DFT results

1. AuSi(0001) surface (P6₃/mmc, #194): DFT (r2SCAN) (remark: perhaps lowered by a distortion) surface energy 0.39 J/m2
2. Bi₂O₂S(110) surface (Pnnm, #58): r²SCAN+rVV10 surface energy 0.77 J/m2
3. Er₂O₂Te(201̄) surface (C2/c, #15): DFT (r2SCAN) surface energy 0.88 J/m2
4. AcRh₂Sn₂(201) surface (P4/nmm, #129): DFT (r2SCAN) surface energy 1.12 J/m2
5. La3Cu2 (I4/mmm), (105) surface: DFT (r2SCAN) surface energy 0.83 J/m2
6. Cu₂Se₂Te(001) surface (C2/m, #12): r²SCAN+rVV10 (remark: perhaps lowered by a distortion) surface energy 0.20 J/m2
7. Bi₈S₃(011̄8) surface (R3̄m, #166): r²SCAN+D4 surface energy 0.47 J/m2
8. O₄SrTb₂(100) surface (Pnma, #62): DFT (r2SCAN) surface energy 1.15 J/m2
9. beta-Ag₂MoO₄(100) surface: r²SCAN+rVV10 surface energy 0.67 J/m2
10. F₂O₂PRb(100) surface (Pnma, #62): DFT-PBEsol surface energy 0.14 J/m2
11. N₂Ra₃Sb₂Sr₃(101̄2) surface (P6₃/mmc, #194): r²SCAN+rVV10 surface energy 0.70 J/m2
12. N(102) surface (P4₂/mnm, #136): r²SCAN+rVV10 surface energy 0.05 J/m2
13. CdCrO₄(111) surface (Cmcm, #63), no spin: r²SCAN+rVV10 surface energy 0.71 J/m2
14. BrSe₃Te₂(011̄) surface (P1̄, #2): r²SCAN+rVV10 surface energy 0.13 J/m2
15. ordered Na₀.₅Li₁.₅SrCd₆(101̄1) surface (P6̄m2, #187): DFT (r2SCAN) surface energy 0.64 J/m2
16. KO₂Sn(101̄) surface (P2₁/c, #14): r²SCAN+rVV10 surface energy 0.45 J/m2
17. P₃Pd₄Pr₂(112) surface (I4̄m2, #119): DFT (r2SCAN) surface energy 1.24 J/m2
18. Cd2ZrO4 (C2/m), (11-1) surface: DFT (r2SCAN) surface energy 0.79 J/m2
19. PbB4O7 (Pmn21), (110) surface: DFT (r2SCAN) surface energy 0.83 J/m2
20. C49 Ge₂Ti(010) surface: DFT (r2SCAN) surface energy 1.32 J/m2
21. rhombohedral DyFO(0001) surface: DFT (r2SCAN) surface energy 0.54 J/m2
22. BFe₅Ge₂(321) surface (I4/mcm, #140): DFT (r2SCAN) surface energy 1.34 J/m2
23. Fe13Ir3 (P4/mmm), (100) surface: DFT (r2SCAN) surface energy 2.68 J/m2
24. Ag3BiMg2O6 (R-3c), (10-11) surface: DFT (r2SCAN) (remark: may be polar) surface energy 1.17 J/m2
25. AgInSiS4 (I-4), (301) surface: r²SCAN+rVV10 surface energy 0.59 J/m2
26. Bi₂Se₂Te(301) surface (Pnma, #62): r²SCAN+rVV10 surface energy 0.32 J/m2
27. In5Bi3 (I4/mcm), (110) surface: r²SCAN+rVV10 surface energy 0.53 J/m2
28. cubic InP(100) surface (F4̄3m, #216): DFT (r2SCAN) surface energy 0.96 J/m2; vs measured: InP (F-43m): surface energy = 0.86 J/m² (single crystal, (110) face, indentation bend fracture)
29. Cu₂Mg(101̄3) surface (P6₃/mmc, #194): DFT (r2SCAN) surface energy 1.39 J/m2
30. Cu₂MgSnTe₄(001) surface (I4̄2m, #121): DFT (r2SCAN) (remark: may be polar) surface energy 0.74 J/m2
31. Ba2MgGe2O7 (P-421m), (101) surface: DFT (r2SCAN) surface energy 0.87 J/m2
32. MnPt (P4/mmm), (112) surface: DFT (r2SCAN) surface energy 2.07 J/m2